Simulation summary

amorphous InGaZnO4 of low density (5.53 g/cm³), O atom (neighbours Ga at 1.83 Å (which has 4 O), Zn at 1.93 Å (4 O), Zn at 1.95 Å (4 O); H at 2.14 Å; 2.14 Å from the defect) at interstitial H (charge 0; as H on metal; nearest metals Zn at 1.8 Å, In at 2.4 Å, Zn at 2.5 Å, In at 2.9 Å and Ga at 3.2 Å) by r2SCAN (remark: a learned potential made the glass; this form is never the stable one in HSE06) -> s-projected atomic spin population (PAW sphere) 0.010 electrons, p contribution to the atom's net spin in its projector augmented-wave (PAW) sphere 0.167 electrons